According to HISS+SOC, TaW$_{2}$S$_{2}$Se$_{4}$ [P3m1, No. 156] has a calculated bandgap energy of 0.00 eV.